Simulation summary

P_Ni at the CSL interface between NiAl(110) and bilayer graphene, substitutional solute, most open Ni site, 1.04 nm² of interface per solute atom, 9:20 commensurate surface cells, in-plane rotation 30°, graphene strained 0.8% and -1.2%
functional: r2SCAN+rVV10
remark: not checked against measurements; an idealized interface, with no sites tried inside the graphene
solute segregation energy, referenced to a substitutional site in bulk NiAl (negative values favour segregation): -1.90 eV